Calculated properties

Ga4AlP5 in R3m | DFT-PBEsol | transverse speed of sound in a polycrystal 3.689 km/s | elastic Debye temperature 447.9 K
B20 FeSi, [111] axis strained uniaxially by -1.5% | HSEsol (remark: doubtful: the step to a band edge, which was taken from another method's bands, may not hold here) | calculated band gap 1.3 eV; vs expt.: unstrained FeSi (P213): band gap 0.04 eV (approximate value, correlation-induced gap)
orthorhombic LuMg2B6 in Cmmm, No. 65 | DFT-PBEsol | density of states within about 0.2 eV of the Fermi level 0.184 states/eV per atom
LaPt2B2C in I4/mmm | DFT-PBE | density of states within about 0.2 eV of the Fermi level 0.375 states/eV per atom | Drude plasma energy (mean over directions) 4.737 eV | Drude plasma energy (in the basal plane) 4.518 eV | Drude plasma energy (along c) 5.148 eV | resistivity times mean free path, ρλ (mean over directions) 12.94 10⁻¹⁶ Ω m² | resistivity times mean free path, ρλ (in the basal plane) 14.30 10⁻¹⁶ Ω m²
rhombohedral GaIn3O6 in R3, No. 146 | DFT-PBEsol | calculated band gap 1.0 eV
tetragonal Fe2CaSe4 in I4_1/amd, No. 141 | DFT-PBE | net moment 0.0 μB/atom
tetragonal Bi2MnMg in P4/nmm, No. 129 | DFT-PBEsol | net moment 0.0 μB/atom
cubic perovskite MgCsF3 | DFT-r2SCAN | calculated smallest direct gap 7.994 eV
trigonal GaIn2P3 in P3m1, No. 156 | DFT-PBE | mean electron mass 0.05 m_e
WO3 in Pm-3m, -4.5% uniaxial strain along [001] | DFT-PBEsol | lowest optical phonon at the zone centre (negative if imaginary) -344.1 cm⁻¹
Ga3TeS2, two-dimensional (2D) nanosheet, uniaxial strain εyy = +1.5%, y in-plane and ⊥ shortest lattice vector | DFT-PBE | electron affinity 4.1 eV
trigonal In3P2As in P3m1, No. 156, under biaxial strain of -1% in the (0001) plane | GFN1-xTB (tight binding) | volume 27 Å³/atom
hexagonal TiWS2Se2 in P-6m2, No. 187 | PBE+D3(BJ) | volume 19 Å³/atom
HfTi2VO8 in Cmmm, +1.6% biaxial strain in the (010) plane | DFT-PBEsol | net moment 0.1 μB/atom
wurtzite BeTe in P63mc, +1.5% uniaxial strain along [11-20], other dimensions held | PET-OMat-S (machine-learned potential) | energy relative to the unstrained cell 1.738 meV/atom | uniaxial stress, positive in tension 1.594 GPa
SnSi3Ge4 in P-43m, -2.25% biaxial strain in the (111) plane, other dimensions held | CHGNet 0.3.0 (machine-learned potential) | energy relative to the unstrained cell 10.11 meV/atom | mean in-plane stress, positive in tension -3.238 GPa